Within optB88-vdW//rev-vdW-DF2, CH₃CH₂OH* → CH₃CH₂O* + H* on Mo(110) already carrying 10.7 × 10¹⁴ F adatoms/cm² (surface cell area 1.12 nm²) (remark: not checked against measurements; the layer has a lower arrangement that the search missed) is found to have an energy change of the surface reaction, each species adsorbed on its own of -1.05 eV. Within optB88-vdW//rev-vdW-DF2, the dissociation of adsorbed CH₃C(CH₃)OH into adsorbed CH₃C(CH₃)O and H on Ir(111) (remark: not checked against measurements) is found to have an energy change of the surface reaction, each species adsorbed on its own of -0.04 eV.